Computed values

Crystal & Space group & Functional & Remark & ΔE$_{f}$ [eV per atom] & experiment \\
\hline
Be$_{2}$Li$_{2}$PAs & P-6m2 & r2SCAN & - & -0.60 & - \\
ZnAg$_{2}$GeS$_{4}$ & I-42m & HSE06 & - & -0.46 & ZnAg2GeS4 (phase not stated): formation enthalpy -449.2 kJ/mol, or -0.582 eV/atom (298.15 K, from equilibrium with GeS, GeS2 and ZnS, extrapolated from about 500 K, EMF of galvanic cells) \\
Al$_{2}$GaInP$_{3}$Sb & Cm & r2SCAN+D3(BJ)-ATM & - & -0.45 & - \\
TaLaSrBaO$_{6}$ & Cm & WC & doubtful: it includes the strain energy of another functional's geometry & -3.14 & - \\
CaN6 & Fddd & r2SCAN+D3(BJ) & - & -0.25 & formation enthalpy 3.5 kcal/mol (298 K) \\
SrYZn & P4/nmm & HSE06 & doubtful: it includes the strain energy of another functional's geometry & -0.09 & - \\
Pd$_{2}$ScYMg & I-4m2 & AM05 & doubtful: it includes the strain energy of another functional's geometry & -0.58 & - \\
RuW$_{4}$ & I4/m & r2SCAN & - & 0.13 & - \\
NiGeN$_{2}$ & P6$_{3}$/mmc & HSE06 & - & 0.65 & - \\
Ge5STe4 & C2/m & optB88-vdW & - & -0.16 & - \\
Sc$_{2}$O$_{2}$Se & P-3m1 & HSE06 & doubtful: it includes the strain energy of another functional's geometry & -3.14 & - \\
Cu$_{4}$TiMg & Cmmm & rMS-RPBEl & doubtful: it includes the strain energy of another functional's geometry & -0.10 & - \\